{"formula": "SnGe6Si", "sg": "Cm", "case": "Mn substituting for Si, 1 in 4", "xc": "DFT-PBEsol", "lattice constant a [Å]": 15.31, "lattice constant b [Å]": 4.016, "lattice constant c [Å]": 7.005, "mean distance from the doped site to its 4 nearest neighbours [Å]": 2.511, "change in volume per atom [%]": -1.317}
{"formula": "MoPd6Zn", "sg": "P4/mmm", "case": "neutral B interstitial, 32 atoms/cell", "xc": "DFT-r2SCAN", "density of states within about 0.4 eV of the Fermi level [states/eV per atom]": 0.529}
{"formula": "Ag5Cu", "sg": "P4/mmm", "xc": "PET-OMat-S (machine-learned potential)", "elastic constant C44 [GPa]": 40.14, "Poisson's ratio (Hill average)": 0.393, "longitudinal speed of sound in a polycrystal [km/s]": 3.483, "transverse speed of sound in a polycrystal [km/s]": 1.465, "elastic Debye temperature [K]": 192.5}
{"formula": "TaNbMoS5Se", "sg": "P1", "xc": "r2SCAN+D3(BJ)", "volume [Å³ per atom]": 19}
{"formula": "manganese fluorotitanate (MnTiF6)", "sg": "Fm-3m", "case": "(001)-oriented surface, film thickness 15.8 Å", "xc": "DFT-r2SCAN", "electron affinity [eV]": 5.1}
{"formula": "ordered Si0.5Ge0.5", "sg": "P63mc", "case": "neutral Ge vacancy (site 1 of 3), 36 atoms/cell", "xc": "revM06", "remark": "doubtful: the moment doesn't fit the electron count, so bands are partly filled on this k-mesh", "calculated gap between filled and empty levels [eV]": 0.000, "net spin moment of the cell [μB]": 2.5, "largest spin moment on one atom [μB]": 0.193}
{"formula": "LaFe2Si", "sg": "R-3m", "case": "(11-20)-oriented surface, film thickness 8.1 Å", "xc": "DFT-PBEsol", "work function [eV]": 3.6}
{"formula": "Hf5Te4", "sg": "I4/m", "case": "Hf-site La (13-fold site), 10% La doping", "xc": "DFT-r2SCAN", "density of states within about 0.4 eV of the Fermi level [states/eV per atom]": 0.641}
{"formula": "V5W4", "sg": "I4/mmm", "case": "vanadium-site Mo (8-fold site), 1-in-15 replacement", "xc": "DFT-HSE06", "density of states within about 0.4 eV of the Fermi level [states/eV per atom]": 0.788}
{"formula": "BaLa2O4", "sg": "Cmcm", "xc": "DFT-HSE06", "calculated widest gap near the Fermi level [eV]": 4.043, "calculated gap between filled and empty levels [eV]": 4.043}
{"formula": "IrNi2Sb6", "sg": "P-31m", "xc": "MACE-MPA-0 (machine-learned potential)", "remark": "without LO-TO splitting", "top optical phonon [cm⁻¹]": 227}
{"formula": "Au3Cu2Ge", "sg": "P4/mmm", "xc": "DFT-r2SCAN", "density of states within about 0.2 eV of the Fermi level [states/eV per atom]": 0.299}
{"formula": "Pd4Au3Al", "sg": "Fmmm", "xc": "PBEsol+DMFT", "largest lasting moment of a d shell in the paramagnet [μB]": 0.000, "largest instantaneous moment of a d shell [μB]": 0.655, "mass enhancement of the quasiparticles": 1.020}
{"formula": "NbGeAs", "sg": "P4/nmm", "xc": "DFT-r2SCAN", "volume [Å³ per atom]": 17}
{"formula": "Sr2MnTeO6", "sg": "I4/m", "case": "(100) surface, 5.6 Å film", "xc": "DFT-PBEsol", "remark": "not the ground state", "net moment [μB per atom]": 0.3}
{"formula": "BaPtZn3", "sg": "I4mm", "case": "Zn-site In (5-fold site), 1-in-15 replacement", "xc": "r2SCAN+SOC", "density of states within about 0.4 eV of the Fermi level [states/eV per atom]": 0.492}
{"formula": "Pt3CuAl6", "sg": "P3m1", "case": "(11-20)-oriented surface, film thickness 4.2 Å", "xc": "optB88-vdW", "calculated band gap [eV]": 0.0}
{"formula": "SrRuIr2Ga4", "sg": "R-3m", "case": "Sr-site Ba, 1-in-4 replacement", "xc": "HISS", "density of states within about 0.4 eV of the Fermi level [states/eV per atom]": 0.266}
{"formula": "ordered Mg0.5Zn1.5Y", "sg": "P-3m1", "case": "Y-site Ti (site 3 of 3), 1-in-12 replacement", "xc": "r2SCAN+D3(BJ)-ATM", "substitution energy [eV]": 0.9}
{"formula": "RbScHgBr6", "sg": "P312", "case": "(11-20)-oriented surface, film thickness 3.5 Å", "xc": "DFT-r2SCAN", "electron affinity [eV]": 3.6}
{"formula": "CaP3", "sg": "C2/m", "case": "(110) surface, 10.6 Å film", "xc": "HSE12s", "work function [eV]": 4.2}
{"formula": "In3NAsSb", "sg": "Cm", "case": "neutral In vacancy (site 2 of 3), 36 atoms/cell", "xc": "DFT-r2SCAN", "remark": "doubtful: the result may have an error that comes from the set-up or the analysis", "mean outward shift of the defect site's first shell of neighbours [Å]": 0.137}
{"formula": "YAl", "sg": "Pm-3m", "xc": "DFT-HSE06", "density of states within about 0.4 eV of the Fermi level [states/eV per atom]": 0.303}
{"formula": "TiWMoAl", "sg": "F-43m", "case": "(110) surface, 4.4 Å film", "xc": "DFT-PBEsol", "density of states within about 0.2 eV of the Fermi level [states/eV per atom]": 1.062}